| Formula | Space group | Case | Functional | Calculated smallest direct gap [eV] |
|---|---|---|---|---|
| ordered In₀.₂Ga₀.₈Sb (100) | #44 | slab thickness = 8.8 Å | hybrid DFT (HSE06) | 1.191 |